Calculated properties

amorphous InGaZnO4 cooled from the melt at 270 K/ps, O atom (bonded to 1 In, 1 Ga and 2 Zn; 3.94 Å from the defect) at interstitial H (charge +1; as a hydroxyl; nearest metals Zn at 2.3 Å, Zn at 2.4 Å, Ga at 2.5 Å, Ga at 2.8 Å and In at 3.2 Å) / r²SCAN (remark: such values missed their lab check; a learned potential made the glass) / electric quadrupole coupling constant C_Q of the O-17 nucleus: 3.76 MHz / quadrupole asymmetry parameter η: 0.62